DFT results

Compound; Symmetry; Case; Theory; Result
cubic CdNaP; F-43m; -; HSEsol; "calculated min. direct gap 0.873 eV; hole eff. mass (directional harmonic avg.) 0.167 m_e"
AgLaTe2; R-3m; -; rev-vdW-DF2; calculated min. direct gap 1.586 eV
trigonal BeCdS4Zn2; P3m1; [1-100]–[0001] shear strain: +4.5%; DFT-HSE06; calculated min. direct gap 2.929 eV
cubic GeN4Si2; Fd-3m; at 5 GPa; GLLB-SC; calculated min. direct gap 5.155 eV